Computed values

Task: estimate the DFT-r2SCAN result for amorphous Ge30Si11Te51S8 (remark: a learned potential made the glass).
Answer: static dielectric constant 18.982